PBEsol on HSE06 geometries gives a Zn–vacancy defect pair (Zn_Al–Va_Al) in aluminum nitride (charge 0, spin 1, about Cs symmetry, nucleus: N with 3 Al at 1.89 Å, with the most spin) (remark: the ground state is unsure; may be spin-contaminated) an isotropic hyperfine parameter A_iso of ¹⁴N of 10.1 MHz, a ¹⁴N anisotropic hyperfine constant b (A∥ = a + 2b) of 16.4 MHz, a ¹⁴N nuclear quadrupole coupling constant of 4.89 MHz and a Voronoi spin population of the atom of 0.745 electrons.